{"compound": "TaNb4Si3", "space_group": "C2/c", "system": "neutral missing niobium atom, 32-atom simulation cell, with respect to the elemental phases", "method": "DFT (PBEsol)", "defect formation energy [eV]": 3.46}
{"compound": "Pu2ZnPd3", "space_group": "R-3m", "method": "DFT (PBEsol)", "total magnetic moment per atom [μ_B/atom]": 1.93}
{"compound": "MgRuO4", "space_group": "P2/c", "method": "BEEF-vdW", "average DOS within approximately ±0.4 eV of the Fermi level [states/eV per atom]": 0.644}
{"compound": "Gd2ZnO4", "space_group": "C2/m", "system": "neutral Gd vacancy (site 2 of 2), 28-atom cell, from the pure elements", "method": "DFT (PBEsol)", "defect formation energy [eV]": 12.95}
{"compound": "SrSiO3", "space_group": "Pm-3m", "system": "Re substituting for Si, 1 in 8", "method": "r2SCAN meta-GGA", "remark": "doubtful", "highest spin magnetic moment among all atomic sites [μB]": 1.605}
{"compound": "Hg2WO4", "space_group": "C2/c", "system": "neutral missing mercury atom, 28-atom simulation cell, with respect to the elemental phases", "method": "DFT (PBEsol)", "defect formation energy [eV]": 1.25}
{"compound": "MnCo2Pd3Ni9", "space_group": "Cm", "method": "PET-OMat-S (machine-learned potential)", "ΔEf [eV atom⁻¹]": 0.05}
{"compound": "Ti2WSi2", "space_group": "P4/mbm", "method": "DFT-LDA", "average DOS within approximately ±0.4 eV of the Fermi level [states/eV per atom]": 0.470}
{"compound": "CoAlCl6", "system": "germanium atom occupying a cobalt lattice site in a sheet, 1/4 substitution", "method": "r2SCAN meta-GGA", "remark": "doubtful: the cells may be in different spin or electronic states, so their differences needn't come from the stated change", "lattice constant a [angstrom]": 6.016, "relative variation of the area per atom [%]": 5.338}
{"compound": "CaLa2Zn", "space_group": "P4mm", "system": "(1 1 0)-oriented surface, 5.2 Å slab", "method": "r2SCAN meta-GGA", "surface energy per unit area [J/m²]": 0.66}
{"compound": "Bi4Sb2SeTe8", "space_group": "Cm", "system": "isolated sheet, 1 ML", "method": "sX-LDA", "computed bandgap [eV]": 1.02}
{"compound": "LaAlSiO5", "space_group": "C2/c", "method": "OFR2", "remark": "doubtful", "me* [m₀]": 8.03}
{"compound": "TaTi3C4", "space_group": "Pm-3m", "system": "neutral missing carbon atom (next to 6 Ti), 32-atom host supercell", "method": "rMS-RPBEl", "average DOS within approximately ±0.4 eV of the Fermi level [states/eV per atom]": 0.266}
{"compound": "Ru3CoNi2", "space_group": "Cm", "system": "(010) surface, 6.5 Å film", "method": "MACE-MPA-0 (machine-learned potential)", "surface energy per unit area [J/m²]": 2.57}
{"compound": "Sc4NS", "space_group": "C2/m", "system": "(010) surface, 6.7 Å film", "method": "PET-OMat-S (machine-learned potential)", "surface energy per unit area [J/m²]": 1.19}
{"compound": "CoNi2Zn", "space_group": "I4/mmm", "system": "(100) surface, 7.1 Å film", "method": "HSE12", "computed bandgap [eV]": 0.00}
{"compound": "RbFe2Te3", "space_group": "Cmcm", "system": "neutral Te-on-Fe antisite, 24-atom cell", "method": "r2SCAN meta-GGA", "average DOS within approximately ±0.4 eV of the Fermi level [states/eV per atom]": 0.397, "degree of spin polarisation around EF [%]": -12.62, "net spin magnetisation per cell [μB]": 3.052, "highest spin magnetic moment among all atomic sites [μB]": 3.050}
{"compound": "HfCoGe", "space_group": "Pnma", "system": "(0 0 1)-oriented surface, 7.1 Å slab", "method": "HISS", "computed bandgap [eV]": 0.00}
{"compound": "V8Pt", "space_group": "I4/mmm", "system": "(101) surface, 5.7 Å film", "method": "HSE06 hybrid DFT", "average DOS within approximately ±0.2 eV of the Fermi level [states/eV per atom]": 0.739}
{"compound": "CaMgMo2O8", "space_group": "P422", "method": "r2SCAN meta-GGA", "ΔEf [eV atom⁻¹]": -2.57}
{"compound": "Ba2LaRuO6", "space_group": "R-3", "system": "Li substituting for Ru, 1 in 4", "method": "r2SCAN+rVV10", "remark": "not the ground state; doubtful: the moment doesn't fit the electron count, so bands are partly filled on this k-mesh", "net spin magnetisation per cell [μB]": 10.41, "highest spin magnetic moment among all atomic sites [μB]": 1.550}
{"compound": "Hf3ZrTi2N6", "space_group": "P1", "system": "neutral missing titanium atom (site 1 of 2), 36-atom host supercell", "method": "r2SCAN meta-GGA", "average outward relaxation of the first-neighbor shell around the defect [angstrom]": 0.090, "maximum host-atom displacement Δr_max [angstrom]": 0.136}
{"compound": "La3ZnIn2", "space_group": "P-3m1", "system": "(10-10) surface, 14.1 Å film", "method": "DFT (PBEsol)", "average DOS within approximately ±0.2 eV of the Fermi level [states/eV per atom]": 0.962}
{"compound": "ScSbSe", "space_group": "P4/nmm", "system": "(1 1 0)-oriented surface, 10.7 Å slab", "method": "SCAN+rVV10", "remark": "doubtful", "work function [eV]": 3.72}